Simulation summary

Q: What does DFT (r2SCAN) give for Cu1 O1 Se1 Y1 (P4/nmm)?
A: The constant-volume temperature coefficient of the bandgap at 300 K is -0.09 meV/K, the electron-phonon zero-point renormalization of the band gap (fixed lattice) is -111 meV and the electron-phonon renormalization of the band gap at 300 K (fixed lattice) is -111 meV.

Task: estimate the DFT (r2SCAN) result for Sr3Al2As4 (C2/c).
Answer: dE_g/dT due to thermal expansion at 300 K 0.10 meV/K, ΔEg from zero-point lattice expansion 8 meV and band gap shift at 300 K due to zero-point and thermal lattice expansion 35 meV

Task: estimate the DFT (r2SCAN) result for Ga3AlO6 (P-1).
Answer: temperature derivative of the energy gap at 300 K -0.78 meV/K, ΔEg(ZPR) -587 meV, Eg(300 K) − Eg(static lattice) -703 meV, change in band gap from 0 to 300 K -116 meV and ⟨ε∞⟩ 3.60

Q: What does DFT (r2SCAN) give for CuAu-ordered CuInS2 (P-4m2)?
A: The constant-volume temperature coefficient of the bandgap at 300 K is -0.04 meV/K, the electron-phonon zero-point renormalization of the band gap (fixed lattice) is -35 meV and the electron-phonon renormalization of the band gap at 300 K (fixed lattice) is -34 meV.

Task: estimate the DFT (r2SCAN) result for tetragonal AIS.
Answer: constant-volume temperature coefficient of the bandgap at 300 K -0.05 meV/K, electron-phonon zero-point renormalization of the band gap (fixed lattice) -61 meV and electron-phonon renormalization of the band gap at 300 K (fixed lattice) -53 meV

Task: estimate the DFT (r2SCAN) result for Al1 In1 O3 (P63/mmc).
Answer: constant-volume temperature coefficient of the bandgap at 300 K -0.57 meV/K, electron-phonon zero-point renormalization of the band gap (fixed lattice) -456 meV and electron-phonon renormalization of the band gap at 300 K (fixed lattice) -533 meV

Q: What does DFT (r2SCAN) give for ordered Mg0.75Zn0.25O (P4/mmm)?
A: The constant-volume temperature coefficient of the bandgap at 300 K is -0.41 meV/K, the electron-phonon zero-point renormalization of the band gap (fixed lattice) is -436 meV and the electron-phonon renormalization of the band gap at 300 K (fixed lattice) is -484 meV.

Q: What does DFT (r2SCAN) give for Lu6 O12 W1 (R-3)?
A: The constant-volume temperature coefficient of the bandgap at 300 K is -1.24 meV/K, the electron-phonon zero-point renormalization of the band gap (fixed lattice) is -845 meV and the electron-phonon renormalization of the band gap at 300 K (fixed lattice) is -1079 meV.